{"formula": "BaBeI4", "sg": "Pnma, orthorhombic", "case": "temperature: 300", "xc": "Boltzmann equation in r2SCAN+rVV10", "mean width of the phonons, as a share of their frequency, at 300 K by the Boltzmann equation in r2SCAN [%]": 8.16}
{"formula": "Li2BeCl4", "sg": "Pnma, orthorhombic", "case": "temperature: 300", "xc": "Boltzmann equation in r2SCAN", "mean width of the phonons, as a share of their frequency, at 300 K by the Boltzmann equation in r2SCAN [%]": 13.10}